{"formula": "tetragonal ordered RbLiTe₀.₇₅Se₀.₂₅", "sg": "No. 107", "xc": "HSE", "highest zone-centre vibration of the computed cell [cm⁻¹]": 331.2, "energy of mixing from RbLiTe and RbLiSe in the P4/nmm structure [meV/atom]": 7.804}
{"formula": "triclinic Zr₄AsP₃Te₂Se₂", "sg": "No. 1", "xc": "GGA-PBEsol", "shear modulus (Hill average) [GPa]": 73.72, "Young's modulus (Hill average) [GPa]": 179.9, "highest zone-centre vibration of the computed cell [cm⁻¹]": 327.1, "energy of mixing from Zr2As2TeSe and Zr2P2TeSe in the Imm2 structure [meV/atom]": 2.066, "Poisson's ratio (Hill average)": 0.220, "longitudinal speed of sound in a polycrystal [km/s]": 5.617}